Formula	Symmetry	Case	Theory	Remark	Result
ligand release Al(CH3CH(CH2)CH3)I2* → AlI2* + CH3CH(CH2)CH3* on the Al-terminated D023 ZrAl3(110) slab	-	-	harmonic transition-state theory on RPBE//rev-vdW-DF2	no saddle, as the path falls straight to the products; a reactant or product has no intact minimum	log10 of the reverse reaction rate per site in s⁻¹ at unit coverages and 300 °C 9.1
amorphous In-Ga-Zn oxide (In:Ga:Zn = 1:1:4)	-	Zn atom (bonded to 3 O and 1 H; to 4 O without the defect; 1.74 Å from the defect) at an O vacancy holding one H (charge -1; as H on metal; the missing O was bonded to 1 In and 3 Zn; nearest metals Zn at 1.7 Å, Zn at 1.9 Å, Zn at 2.0 Å, In at 2.4 Å and Zn at 3.6 Å)	HSE06 on r²SCAN geometries	such values missed their lab check; a learned potential made the glass; it may ionize in a larger cell; metals trap two of the electrons, and in HSE06 such forms are almost never as stable as charge +1; includes a lasting rearrangement of the glass	C_Q(⁶⁷Zn) -25.0 MHz
Al(CH3)2Cl* dissociation to Al(CH3)2* and Cl* on the Al/Rh-terminated RhAl(110) surface at a preadsorbed F coverage of 11.9 nm⁻²	-	periodic surface cell of 1.01 square nanometres	RPBE//rev-vdW-DF2	the layer has a lower arrangement that the search missed; the surface itself rearranges; may include a further rebuilding of the surface; it binds differently on the clean surface; the top lies below the separated reactants or products	ETS(covered) − ETS(clean), both relative to the gas phase 0.14 eV
C	Fd-3m, no. 227	Zr_C, charge +1, spin 1/2, about Cs symmetry, nucleus: C with 4 C at 1.51 to 1.55 Å, 2.21 Å from the atom with the most spin, mean of 2 alike	HSE06	-	¹³C hyperfine tensor eigenvalue with the smallest absolute value 21.6 MHz; middle principal component of the carbon-13 HFC tensor (ordered by magnitude) 21.7 MHz; ¹³C hyperfine tensor eigenvalue with the largest absolute value 35.5 MHz; core-polarization contribution to the ¹³C isotropic hyperfine coupling constant -4.26 MHz
a free-standing (101) film of 8 cation layers cut from polar orthorhombic (Pca21) ZrO2	-	polar axis c, with 1 × (O replaced by NH) on each face per 37 Å² cell	one-shot HSE06 on r²SCAN+rVV10 orbitals and geometries	not checked against measurements; the bare film is only metastable; it may have no barrier to the lower form; sensitive to the arrangement of H; only metastable	ionisation energy change ΔIE from the bare film (bulk band-edge reference, two-face average) -0.59 eV
yttrium- and gadolinium-doped Pca2_1 HfO2 with the two dopants on 6.25% and 6.25% of the cation sites respectively and 3.12% of the O sites vacant for charge compensation	-	stress-free, one Hf28Y2Gd2O62 SQS, homogeneous ferroelectric reversal, oxygen shifting across the cation planes via the Pbcm phase	LDA	the same calculation in r2SCAN+rVV10 missed its lab check; real films switch at far lower fields	homogeneous-switching coercive field from the path's steepest slope, forward 23.5 MV/cm; intrinsic Ec from the steepest slope of the path (backward) 29.1 MV/cm
RP-type layered perovskite Sr5Sn4O13	-	Cmc2_1, fully optimized at zero pressure, axes referred to the Ruddlesden-Popper aristotype, a ≤ b	r²SCAN+rVV10	not checked against measurements	average cation–anion–cation bond angle between linked octahedra 159.2 deg; largest deviation of α, β or γ from 90° 0.1 deg
substitutional Cl at the O site in a-InGaZnO with In:Ga:Zn = 3:2:1	-	at an O site with original Ga–O bonds of 1.88 and 1.89 Å and In–O bonds of 2.25 and 2.29 Å	HISS	a learned potential made the glass; not checked against measurements; one site in one model; one of its charges may have a lower form; includes a lasting rearrangement of the glass	Ec − ε(+/-) -0.29 eV
magnesium on the Al sublattice at the Σ5 (310)[001] symmetric tilt grain boundary in L1₂-ordered Al3Sc	-	solute coverage of 0.95 nm⁻²	r2SCAN	-	nearest-neighbor Mg-Al distance (shortest) 2.77 angstrom; nearest-neighbor Mg-Sc distance (shortest) 3.00 angstrom; dilation normal to the GB plane relative to the clean GB 0.02 angstrom
tetragonal PbTiO3	P4mm, no. 99	vanadium-for-titanium substitution	r²SCAN with HSE06 band edges	less sure for a partly filled d or f shell; the host's gap is unsure; this method missed its lab check	ε(+/0) − Ev 1.44 eV; Ec − ε(+/0) 1.61 eV
Ru	P63/mmc	B-O pair (interstitial B and interstitial O), 96-site supercell, 4.14 Å apart, sharing no host neighbours, B beside 6 Ru, O beside 4 Ru	RPBE on rescaled r²SCAN geometries	not checked against measurements; may not be converged with the cell's size	binding energy (positive for attraction) 0.051 eV
the reaction SiFI3* → SiFI2* + I* on Si-terminated ZrSi2(021) (axes c < a < b)	-	-	rev-vdW-DF2	this method missed its lab check; the saddle is mainly another motion than the bond's breaking	transition-state energy relative to the adsorbed reactant 0.01 eV; apparent activation energy relative to the gas-phase reactant -0.81 eV
Ge(001)-(2×1):H	-	reaction GaCl3(g) + H* → GaCl2* + HCl(g) (exchange with a surface group; the two bonds swap partners) at a surface Sn atom next to Ge, 2.56 nm² simulation cell	transition-state theory on ωB97M-V//r²SCAN+rVV10	not checked against measurements	log10 r (r in s⁻¹ per free site), from the gas phase at 1 Torr and 300 °C -2.6; log10 r (r in s⁻¹ per free site), from the gas phase at 1 Torr and 400 °C -1.9; log10 r (r in s⁻¹ per free site), from the gas phase at 1 Torr and 500 °C -1.3; log10 of the surface reaction rate constant in s⁻¹, starting from the adsorbed state, at 300 °C 1.5; log10 of the surface reaction rate constant in s⁻¹, starting from the adsorbed state, at 400 °C 3.3; log10 of the surface reaction rate constant in s⁻¹, starting from the adsorbed state, at 500 °C 4.6
planar-constrained hexagonal h-Al0.75Sc0.25N doped with Si on 6.25% of cation sites and charge-balanced by 2.08% cation vacancies	-	lattice-matched in plane to wurtzite (0001), biaxially strained by +3%, one SQS supercell (Al32Sc12Si3N48)	r²SCAN+rVV10	-	volume per cation site 20.60 Å³; c/a ratio 1.314; half the trace of the in-plane stress tensor (tensile positive) -9.0 GPa
Ge(100)-(2×1), with one OH and one H on each dimer, and every OH on the same side of the row	-	Si atom (in Cl5Si2; bonded to 3 Cl and Si) of the adsorbed product of the step O-H* + Si2Cl6 → O-Si(SiCl3)Cl2* + HCl (SiCl3 = trichlorosilyl), coverage 0.78 per nm²	r²SCAN+rVV10	the product may have lower forms	distance from Si to its nearest bonded Cl neighbour 2.03 angstrom; length of the longest silicon–chlorine bond 2.06 angstrom; Si-Si bond distance 2.32 angstrom; z − z(top heavy atom of the adsorbate-free surface) 2.7 angstrom
C2H6 on the hydroxylated (111) surface of cubic bixbyite In2O3, 3.4 bridging OH nm⁻²	-	molecular adsorption, coverage 0.56 nm⁻²	rev-vdW-DF2//r²SCAN+rVV10	not checked against measurements	adsorption energy (negative if bound) -0.28 eV
amorphous indium gallium oxide with an atomic In:Ga ratio of 1:2	-	O atom (bonded to 1 In and 2 Ga; 2.94 Å from the defect) at an O vacancy with two H 3.5 and 4.1 Å away (charge 0; as two H on metals; the missing O was bonded to 1 In and 2 Ga; the metals nearest to the vacant site are Ga at 2.0 Å, In at 2.0 Å, Ga at 2.3 Å, In at 3.0 Å and In at 3.5 Å)	r2SCAN	such values missed their lab check; a learned potential made the glass	¹⁷O QCC (C_Q) 5.67 MHz; asymmetry parameter of the nuclear quadrupole interaction 0.29
reaction H2* + Cl* → HCl* + H* on Al-terminated γ-TiAl(110) precovered with 11.0 Cl per nm²	-	periodic surface cell of 1.37 square nanometres	optB88-vdW//rev-vdW-DF2	the same calculation in rev-vdW-DF2 missed its lab check on clean surfaces' barriers; the layer has a lower arrangement that the search missed; the barrier may be too high, as the path starts above the reactants' lowest state; the surface itself rearranges; the layer rearranges into a lower form than its reference; may include a further rebuilding of the surface; the layer is metastable	ETS(covered) − ETS(clean), both relative to the gas phase 1.31 eV
zinc-blende SiGe	F-43m	S on Si's site, an ordered alloy, charge +1, spin 1/2, about Td symmetry, nucleus: Ge with 4 Si at 2.40 Å, 6.69 Å from the atom with the most spin, mean of 12 alike	r²SCAN on HSE06 geometries	the isotropic part lacks core polarization	⁷³Ge Fermi contact hyperfine interaction -2.95 MHz; ⁷³Ge dipolar hyperfine constant T (A∥ = a_iso + 2T) -0.01 MHz
InP	F-43m, no. 216	ordered alloy with boron at a site fraction x = 1/8 on the indium sublattice, charge-neutral In7BP8 cell with F-43m symmetry, under [111] uniaxial tensile stress, remaining stresses zero	RPBE	-	tensile Cauchy stress σ at a strain of 4.4% 3.93 GPa
I elimination from adsorbed SiH2I2 to adsorbed SiH2I on Si-terminated IrSi(011) (lattice axes b < a < c) carrying 5.1 F/nm²	-	periodic surface cell of 1.57 square nanometres	r²SCAN+rVV10//rev-vdW-DF2	the same calculation in rev-vdW-DF2 missed its lab check on clean surfaces' barriers; any barrier to entering the layer is left out	apparent activation energy relative to the gas-phase reactant -0.45 eV
isolated In atom on TiN(111) capped with a complete layer of O on the lattice sites of the next N layer	-	-	r²SCAN+rVV10	an idealized termination	shortest distance to an O atom at the transition state of the lowest-barrier hop 2.40 angstrom; adatom height at the transition state of the easiest hop, relative to the clean surface's outermost atom 1.99 angstrom; QTAIM (Bader) charge at the saddle point of the lowest-barrier hop 0.83 e; Hirshfeld spin moment (absolute value) of the diffusing adatom at the top of the lowest hopping barrier 0.00 Bohr magnetons
amorphous mixed oxide of indium, gallium and zinc in the atomic proportions 10:1:1	-	O atom (neighbours Zn at 1.95 Å (which has 4 O), In at 2.18 Å (5 O), In at 2.20 Å (4 O), In at 2.20 Å (5 O); 2.47 Å from the defect) at interstitial H (charge -1; as H on metal; nearest metals In at 1.9 Å, In at 2.0 Å, Zn at 2.5 Å, In at 3.0 Å and In at 3.6 Å)	LAK on r²SCAN geometries	such values missed their lab check; a learned potential made the glass; usually not the lowest form at this charge	¹⁷O QCC (C_Q) -0.89 MHz; asymmetry parameter of the nuclear quadrupole interaction 0.89
reaction H2* → 2 H* on Si-terminated Mo5Si3(110)	-	-	optB88-vdW//rev-vdW-DF2	not checked against measurements	reaction energy with each species adsorbed separately -0.96 eV